Computed values

At the r²SCAN level, substitutional S on the Si site at the CoSi₂(111)/3C-SiC(111) coincidence interface (both sides Si-terminated) (one solute per 1.10 nm² of interface, lattice-matched at 9:13 surface cells with a 13.9° twist, mismatch strain of 1.5% and 1.5% taken up by SiC) (remark: this method missed its lab check; an idealized interface, with no sites tried inside the SiC) shows a Rice-Wang strengthening energy per solute atom (positive = strengthening, negative = embrittling), solute remaining on the CoSi₂ surface of -0.82 eV and a segregation-induced change in W_sep per unit area (solute staying on the CoSi₂ fracture surface) of -0.12 J m-2.
According to RPBE, Co substituting for Al at the (211) twin boundary in θ-CuAl₂ (1 solute atom per 0.74 nm²) (remark: not checked against measurements) has a Rice-Wang embrittlement energy per solute atom, signed negative for embrittlers and positive for cohesion enhancers, solute not redistributed after cleavage of 2.30 eV.